First-principles data

We ran PBEsol on Sn-site Mg (next to 4 Si) in GeSi2Sn (space group P1) (1-in-8 replacement) and found that its cell parameter a is 4.039 Å, its length of lattice vector b is 6.637 Å, its c-axis lattice parameter is 7.363 Å, its average bond length at the dopant site (4 nearest neighbors) is 2.899 Å and its ΔV/V (per-atom volumes) is -4.794 %. When CaGa2O4 (calcium gallium oxide) (space group Fd-3m) is calculated with HSE06, the theoretical maximum bandgap in the neighbourhood of the Fermi energy is 4.551 eV and the theoretical electronic gap between occupied and empty levels is 4.551 eV. When S-site Br in YPd3S4 (yttrium palladium sulfide) (space group Pm-3n) (1-in-16 replacement) is calculated with MACE-MPA-0 (machine-learned potential), the substitution energy is 0.50 eV. When an AsPSr2Zn(1 0 0) slab (space group Cmc21) (4.2 Å thick film) is calculated with HISS (remark: doubtful: it includes the strain energy of another functional's geometry), the surface energy is 0.83 J/m2. We ran HSE06 on the (1 0 0) facet of Ti2TaAl9 intermetallic (space group C2/m) (6.8 Å thick film) and found that its theoretical energy gap is 0.00 eV. When Ag2BiF8 (space group C2/m) is calculated with rev-vdW-DF2, the cell parameter a is 9.442 Å, the length of lattice vector b is 7.283 Å, the c-axis lattice parameter is 5.091 Å, the crystallographic density Dx is 5.584 g/cc, the average distance from each atom to its closest neighbor is 2.052 Å and the cell angle beta (conventional cell) is 101.6 °. We ran mBEEF on Mo substituting for Fe in HfFeAl5 (space group P4/mmm) (1 in 4) (remark: doubtful: it includes the strain energy of another functional's geometry) and found that its substitution energy is 1.51 eV. When In-site Al in Y6PtIn2 intermetallic (space group P-62m) (1-in-6 replacement) is calculated with PET-OMAD-S (machine-learned potential), the substitution energy is 0.44 eV.